Computed values

ZrHf3S5Se3 in #6, +4.5% uniaxial strain along [100], other dimensions held / DFT-LDA / effective mass of electrons: 0.44 mₑ
AlB7N8 in #35, -0.5% uniaxial strain along [100] / GFN1-xTB (tight binding) (remark: doubtful) / effective mass of electrons: 1.20 mₑ
Sn2CaSrO6 in #225, at 7.5 GPa / PBE+D3 / effective mass of electrons: 0.20 mₑ
TiOF2 in #123, at 6 GPa / DFT (PBEsol) (remark: doubtful) / effective mass of electrons: 1.20 mₑ
ordered Si0.5Ge2.5N4 in #6 / DFT (PBEsol) / effective mass of electrons: 0.28 mₑ
tetragonal TiBaO3 in #99, -1.5% uniaxial strain along [001] / DFT (PBE) / effective mass of electrons: 0.64 mₑ; vs measured: unstrained TiBaO3 (P4mm): electron mass = 6.5 m_e
ZrHfSi4N8 in #6 / GFN1-xTB (tight binding) (remark: doubtful) / effective mass of electrons: 5.65 mₑ
cubic KGeI3 / DFT (PBEsol) (remark: doubtful: the gap is so narrow that the bands may be inverted) / effective mass of electrons: 0.05 mₑ
GaSe, 2D sheet / GLLB-SC / effective mass of electrons: 0.29 mₑ
SnPbRb2F6 in #123, on the lattice of Cs2PbSnF6 / mBJ / effective mass of electrons: 0.57 mₑ
SnGeO4 in Pnc2 / SCAN / effective mass of electrons: 0.20 mₑ
orthorhombic tridymite (SiO2) in #20, +4.5% uniaxial strain along [010], other dimensions held / revPBE / effective mass of electrons: 0.56 mₑ; vs measured: SiO2 (amorphous): electron mass = 0.5 m_e (film, tunnelling effective mass, thermally grown thin oxide, Fowler-Nordheim tunnelling)
PbCsBrCl2 perovskite in #123, -3% biaxial strain in the (100) plane, other dimensions held / DFT (PBEsol) / effective mass of electrons: 0.16 mₑ
ZnGeCSe in #24 / r2SCAN meta-GGA / effective mass of electrons: 0.33 mₑ
BaFCl in P4/nmm, -1.5% biaxial strain in the (100) plane, other dimensions held / GLLB-SC / effective mass of electrons: 0.54 mₑ
ordered Ge0.25Si0.75O2 in #149 / r2SCAN meta-GGA / effective mass of electrons: 0.68 mₑ
Al2Se3 in #146 / DFT (PBEsol) / effective mass of electrons: 0.18 mₑ
W2InCuO8 in #15, +4.5% shear strain between [001] and [010] / DFT (PBEsol) (remark: doubtful) / effective mass of electrons: 1.08 mₑ
CdMgSSe in #156, +2.4% uniaxial strain along [11-20] / PBEsol+D3(BJ) / effective mass of electrons: 0.16 mₑ
InBAsP in Pmn21 / DFT (PBE) (remark: doubtful: the gap is so narrow that the bands may be inverted) / effective mass of electrons: 0.35 mₑ
KNaSbNbO6 in F-43m / DFT (PBE) / effective mass of electrons: 0.35 mₑ
ordered In0.5Al1.5O3 in #146 / DFT (PBE) / effective mass of electrons: 0.36 mₑ
GaTlS2 in #156 / r2SCAN+D3(BJ) / effective mass of electrons: 0.14 mₑ
Li4GeCO6 in C2, at 12 GPa / r2SCAN meta-GGA (remark: doubtful) / effective mass of electrons: 1.56 mₑ